1. Si7Sn [P3m1, trigonal], -2.4% uniaxial strain along [1-100]: GFN1-xTB (tight binding) volume 22.8 Å³ per atom
2. BaFe2C2 [I4/mmm]: GGA-PBEsol bulk modulus 131 GPa
3. AlIn5P6 [Pmm2, orthorhombic], on the lattice of In5AlAs6: r2SCAN meta-GGA theoretical smallest direct gap 0.757 eV
4. Mo2O6TiV [R3, rhombohedral], +1.2% biaxial strain in the (0001) plane: r2SCAN meta-GGA (remark: doubtful) strain normal to the (0001) plane -1.418 %
5. ScZrZn2 [P4/mmm]: MS1 volume 18.5 Å³ per atom
6. CdMg2S2Se [R3m, rhombohedral], at 2 GPa: OFR2 theoretical band gap 1.89 eV
7. AgMg2Pt [P4/mmm, tetragonal]: r2SCAN meta-GGA volume 16.5 Å³ per atom
8. CGe2Pb4Si [I-42m]: GGA-PBEsol volume 27.4 Å³ per atom
9. TlV2 [I4/mmm, tetragonal]: HSE06 hybrid DFT formation energy 0.20 eV per atom
10. AlLa2LuO6 [P21/c, monoclinic]: MACE-MPA-0+D3(BJ) (machine-learned potential) volume 12.6 Å³ per atom
11. Ba2CoLi2O2Se2 [I4/mmm, tetragonal]: r2SCAN meta-GGA (remark: doubtful: the cell isn't fully relaxed) net magnetic moment 0.32 μB per atom
12. cadmium indium selenide [I422, tetragonal]: optB88-vdW volume 28.0 Å³ per atom